crystal; case; theory; remark; reverse barrier [eV]
near-interface Ge dangling bond backed by three Ge, HfO2 on Ge(001); 0.6 Å into the Ge from interface 1, the upper (001) face of Ge against HfO2, total charge 0, reaction: Ge-H → H in one of that atom's back bonds; DFT (r2SCAN); "one path at one site in one model; the bonds that change differ from those named; not checked against measurements"; 0.12